Compound, Symmetry, System, Method, Remark, Result, observed
Mn6Zn7, R-3m, -, MACE-MPA-0 (machine-learned potential), not the ground state; without LO-TO splitting, top zone-centre optical mode 317 cm⁻¹, -
MgTi2C, R-3m, strained +5.4% in shear between [11-20] and [0001], r2SCAN meta-GGA, -, mean nearest-neighbor separation 2.342 Å; d_min(Mg–first shell) 3.049 Å; distance from magnesium to the furthest atom in its first coordination sphere 3.240 Å, -
PbBF5, Pmn21, -, r2SCAN meta-GGA, doubtful, m_e* 1.74 m0, -
NiAgPt, Imma, pressurized to 4.5 GPa, r2SCAN meta-GGA, -, electronic DOS in a window of about ±0.2 eV centered on the Fermi energy 0.681 states/eV per atom; spin polarization P close to the Fermi level -62.21 %; largest local magnetic moment (spin contribution) 0.830 μ_B, -
SrPdAs, P-6m2, -, SOGGA, -, minimum optical phonon frequency ω_min at the Γ point (imaginary modes negative) 107.2 cm⁻¹, -
Ga2PtNiN, P4/mmm, pressurized to 10 GPa, HSE06 hybrid DFT, -, theoretical band gap 0.00 eV, -
ScAgOSe, P4/nmm, -, GGA-PBEsol, -, formation energy from the elements -1.82 eV/atom, -
Ti7Sn, I4/mmm, -, r2SCAN meta-GGA, doubtful, bulk modulus 108 GPa, -
Cd6STe5, P3m1, -, GGA-PBEsol, without LO-TO splitting, top zone-centre optical mode 269 cm⁻¹, -
SiN2, Pa-3, -, DFT-LDA, doubtful, direction-averaged hole mass m_h (harmonic mean) 0.713 m0, -
ScCuOSe, R-3m, -, GGA-PBEsol, -, direction-averaged hole mass m_h (harmonic mean) 0.535 m0, -
Rb2SnH5F, I4mm, -, GGA-PBEsol, -, bulk modulus 15 GPa, -
Nb2Ta3Mo4, P-3m1, -, MACE-MPA-0 (machine-learned potential), -, bulk modulus 256 GPa, -
Ti4Mn2Rh4Au2Al3Ga, Fmm2, -, HSEsol, -, electronic DOS in a window of about ±0.4 eV centered on the Fermi energy 0.262 states/eV per atom, -
Nb2SnReSe8, Cm, +1.5% uniaxial strain parallel to [010], DFT-LDA, -, electronic DOS in a window of about ±0.4 eV centered on the Fermi energy 0.412 states/eV per atom, -
LaAlSe2, Cm, pressurized to 1.5 GPa, evGW0@r²SCAN, doubtful, theoretical band gap 1.17 eV, -
Mg2SnS4, Cmc21, -, GGA-PBEsol, -, theoretical band gap 0.62 eV, "Mg2SnS4 (orthorhombic, Pnma): band gap 2.05 eV (approximate)"
YAg2Sb, P63/mmc, -, MS0, -, atomic volume 22.0 Å³ per atom, -
Ba2Bi2O5, Ima2, biaxially strained by -4.5% in the (001) plane, PET-OMat-S (machine-learned potential), -, atomic volume 19.3 Å³ per atom, -
Eu2H3Cl, P-3m1, -, r2SCAN meta-GGA, -, atomic volume 15.8 Å³ per atom, -
ScSiSe3, R-3, biaxially strained by +1.5% in the (0001) plane, r²SCAN+D3(BJ), -, energy difference ΔE with respect to the unstrained lattice 4.090 meV per atom; average of the two in-plane principal stresses (tension taken as positive) 1.837 GPa, -
Y4As3Bi, Cmmm, at the lattice parameters of Y4Sb3Bi, HSE06 hybrid DFT, -, electronic DOS in a window of about ±0.2 eV centered on the Fermi energy 0.041 states/eV per atom, -
HfH2Te2, C2/m, -, rev-vdW-DF2, without LO-TO splitting, top zone-centre optical mode 4229 cm⁻¹, -
HfTiSi2C4, P3m1, -, r²SCAN-L, -, m_e* 0.66 m0, -